Q: What does HSE06 with spin–orbit coupling give for free carriers (electrons) in ZnBeSi2As4 [#82]?
A: The S at carrier concentration 1e+18 cm⁻³ and T = 600 K is -592 μV/K, the S at carrier concentration 1e+19 cm⁻³ and T = 600 K is -395 μV/K, the S at carrier concentration 1e+20 cm⁻³ and T = 600 K is -207 μV/K and the S at carrier concentration 1e+21 cm⁻³ and T = 600 K is -74 μV/K.

Q: What does r2SCAN with spin–orbit coupling give for p-type transport in GeSiSe3 [#12] (remark: The undoped crystal's own electrons and holes change the coefficient by 10 μV/K or more up to 10¹⁸ per cm³ at 900 K, and the second set's often at heavier doping and lower temperature too. Those values hang on the gap, and on giving electrons and holes the same relaxation time. r2SCAN usually makes a gap too narrow. HSE06 gives these bands a gap of 1.55 eV)?
A: The S at carrier concentration 1e+18 cm⁻³ and T = 600 K is 637 μV/K, the S at carrier concentration 1e+19 cm⁻³ and T = 600 K is 438 μV/K, the S at carrier concentration 1e+20 cm⁻³ and T = 600 K is 242 μV/K and the S at carrier concentration 1e+21 cm⁻³ and T = 600 K is 48 μV/K.